r2SCAN+U+rVV10 run on Rb2NiBr5 [#107] finished: conduction-band density-of-states effective mass = 2.2 m0, Nc at 300 K = 8.4e+19 cm^-3, gap to the next-higher conduction band in the same spin channel = 4.60 eV, spin splitting between the conduction band edges = 1.47 eV, hole effective mass mh* = 1.1 m0, valence band DOS mass = 4.3 m0
r2SCAN+rVV10 run on SrLaAsTe [#160] finished: conduction-band density-of-states effective mass = 1.0 m0, Nc at 300 K = 2.6e+19 cm^-3, energy separation to the next conduction band = 1.61 eV, hole effective mass mh* = 0.65 m0, valence band DOS mass = 0.97 m0, effective density of states for holes at T = 300 K = 2.4e+19 cm^-3